Computed values

Calculations on triclinic Nb$_2$Sn$_4$Hf$_2$O$_{13}$ (P1, no. 1) with r²SCAN yield a shear modulus of 56 GPa and a Young's modulus of 141 GPa.
Calculations on rhombohedral AlBeAsTe (R3m, no. 160) with r²SCAN yield a shear modulus of 43 GPa and a Young's modulus of 106 GPa.
With r²SCAN, we obtain for monoclinic Zr$_2$BaF$_{10}$ (C2/c, no. 15) a shear modulus of 16 GPa and a Young's modulus of 42 GPa.
Calculations on cubic AlV$_9$Ti$_6$ (Pm$\bar{3}$m, no. 221) with r²SCAN yield a shear modulus of 72 GPa and a Young's modulus of 180 GPa.
With r²SCAN, we obtain for Na2YBe2Ni7Al12O36 (Pm) a shear modulus of 119 GPa and a Young's modulus of 295 GPa.
Calculations on alpha-quartz silicon(IV) oxide with r²SCAN yield a shear modulus of 44 GPa and a Young's modulus of 96 GPa. Experiment gives it a shear modulus of 29.47 GPa (quartz, single crystal, effective shear modulus of the quartz crystal microbalance plate, not an isotropic average) and a Young's modulus of 76 GPa (quartz, single crystal, whisker, tensile along whisker axis).
With r²SCAN, we obtain for triclinic Fe$_4$NaSb$_{12}$ (P1, no. 1) a shear modulus of 22 GPa and a Young's modulus of 56 GPa.
With r²SCAN, we obtain for hexagonal Al$_5$V$_2$C$_5$ (P6$_3$/mmc, no. 194) a shear modulus of 131 GPa and a Young's modulus of 314 GPa.